Simulation summary

- sinoite (disilicon dinitride oxide), nitrogen-site vacancy (V(N)), charge 0, spin 1/2, about C1 symmetry, nucleus: Si with 1 O at 1.65 Å and 2 N at 1.77 Å, 2.77 Å from the atom with the most spin: DD-PBE0 on HSE06 geometries (remark: a lower, rearranged state exists; the state is in doubt; the isotropic part lacks core polarization) ²⁹Si a_iso 64.9 MHz, ²⁹Si anisotropic hyperfine parameter b (with A∥ = a + 2b) -8.72 MHz
- silicon (Si), substitutional carbon neighboring substitutional zinc (C(Si)–Zn(Si)), charge -1, spin 1/2, about Cs symmetry, nucleus: Si with 4 Si at 2.36 to 2.38 Å, 3.9 Å from the atom with the most spin, mean of 2 alike: PBEsol on HSE06 geometries (remark: the isotropic part lacks core polarization) ²⁹Si a_iso -14.7 MHz, ²⁹Si anisotropic hyperfine parameter b (with A∥ = a + 2b) -4.00 MHz
- 3C-silicon carbide (F-43m), carbon-site vacancy neighboring hydrogen in an interstitial position (V(C)–H(i)), 3C polytype, charge 0, spin 1/2, about C2v symmetry, nucleus: Si with 1 H at 1.63 Å and 3 C at 1.87 to 1.89 Å, with the most spin, mean of 2 alike: DD-PBE0 on HSE06 geometries (remark: the isotropic part lacks core polarization) ²⁹Si a_iso -262 MHz, ²⁹Si anisotropic hyperfine parameter b (with A∥ = a + 2b) -34.8 MHz
- β-Si3N4 (P63/m), B on Si's site next to interstitial H, charge -1, spin 1/2, about C1 symmetry, nucleus: Si with 4 N at 1.73 to 1.74 Å, 2.79 Å from the atom with the most spin: DD-PBE0 on HSE06 geometries (remark: this charge is never the stable one; the isotropic part lacks core polarization) ²⁹Si a_iso -2.07 MHz, ²⁹Si anisotropic hyperfine parameter b (with A∥ = a + 2b) -0.49 MHz
- alpha-quartz silica, iridium incorporated on the silicon sublattice (Ir(Si)), charge -3, spin 1, about C1 symmetry, nucleus: Si with 3 O at 1.66 to 1.68 Å and 1 Ir at 2.23 Å, 2.23 Å from the atom with the most spin: DD-PBE0 on HSE06 geometries (remark: the ground state is unsure; the isotropic part lacks core polarization) ²⁹Si a_iso 31.4 MHz, ²⁹Si anisotropic hyperfine parameter b (with A∥ = a + 2b) -1.20 MHz
- zinc-blende Si0.5Ge0.5, germanium-site vacancy neighboring a silicon-site vacancy (V(Ge)–V(Si)), an ordered alloy, charge -1, spin 1/2, about C1 symmetry, nucleus: Si with 3 Ge at 2.40 to 2.51 Å, 5.75 Å from the atom with the most spin: r2SCAN on HSE06 geometries (remark: the ground state is unsure; sensitive to the k-mesh; rough, as it's sensitive to the k-mesh; the isotropic part lacks core polarization) ²⁹Si a_iso 55.3 MHz, ²⁹Si anisotropic hyperfine parameter b (with A∥ = a + 2b) 4.26 MHz